formula, space group, functional, remark, C11 [GPa], C12 [GPa], C13 [GPa], C33 [GPa], C44 [GPa]
Pt2InGa, P4/mmm, MACE-MPA-0 (machine-learned potential), -, 118.9, 153.4, 133.8, 193.1, 1.89
Cu2Ag, P4/nmm, DFT-PBEsol, doubtful: the cell is unstable against strain in DFT, 133.2, 136.3, 111.4, 199.1, -31.71